{"formula": "CuCo2O3", "sg": "P3m1", "xc": "r²SCAN+U", "density [g/cm³]": 6.01, "energy above competing phases [meV/atom]": 66}
{"formula": "paramontroseite vanadium(IV) oxide", "case": "no spin", "xc": "r²SCAN+U", "density [g/cm³]": 4.41, "states at Fermi level [per eV per atom]": 1.167, "experiment": "VO2 (paramontroseite, orthorhombic, Pnma): density 4 g/cm³"}
{"formula": "PbZr3O2", "sg": "Cmcm", "xc": "r²SCAN+rVV10", "density [g/cm³]": 7.91, "energy above competing phases [meV/atom]": 161, "cohesive energy [eV/atom]": 6.41, "states at Fermi level [per eV per atom]": 0.55}
{"formula": "TiMo2In", "sg": "P4mm", "xc": "r2SCAN", "density [g/cm³]": 8.64, "energy above competing phases [meV/atom]": 108, "cohesive energy [eV/atom]": 4.66, "states at Fermi level [per eV per atom]": 0.63}
{"formula": "Y5RuRh4H30", "sg": "C2/m", "xc": "r2SCAN", "density [g/cm³]": 4.95, "energy above competing phases [meV/atom]": 32, "cohesive energy [eV/atom]": 3.38, "states at Fermi level [per eV per atom]": 0.02}
{"formula": "calomel (dimercury dichloride)", "xc": "r2SCAN", "density [g/cm³]": 6.94, "cohesive energy [eV/atom]": 1.59, "experiment": "density 6.97 g/cm³ (calomel, single crystal, 293 K), cohesive energy 631.21 kJ/mol for Hg2Cl2 (enthalpy of atomisation at 298 K)"}
{"formula": "K4MnGa3O8(OH)4", "sg": "P1", "xc": "r2SCAN", "density [g/cm³]": 3.07, "energy above competing phases [meV/atom]": 38, "cohesive energy [eV/atom]": 4.11}
{"formula": "Fe2GeO5", "sg": "I4_1/amd", "xc": "r²SCAN+U", "density [g/cm³]": 4.54, "energy above competing phases [meV/atom]": 77}